Computed values

Task: estimate the DFT (r2SCAN) result for zinc rhodium oxide (ZnRhO3) in R-3, No. 148.
Answer: density 6.82 g/cm³, energy above competing phases 111 meV/atom, cohesive energy 4.18 eV/atom and states at Fermi level 0.49 per eV per atom